Crystal & Case & Functional & Remark & Re-O distance [Å] & Re-N distance [Å] & N-Re-O angle [degrees] \\
\hline
gaseous ReO(NH2)⁻ & doublet, anion of: amidooxorhenium & ωB97X-D3(BJ) & a ground state's spin is unsure & 1.704 & 1.965 & 151 \\